Calculated properties

Q: What does DFT (LDA) give for Cu1 Li2 O2 (space group C2/c, No. 15) (remark: doubtful)?
A: The density of electronic states g(E) within roughly 0.2 eV on either side of the Fermi level is 0.577 states/eV per atom.

Q: What does DFT-PBEsol give for C3 Sn5 (space group Pm, No. 6) (external pressure of 3 GPa)?
A: The density of electronic states g(E) within roughly 0.2 eV on either side of the Fermi level is 0.340 states/eV per atom.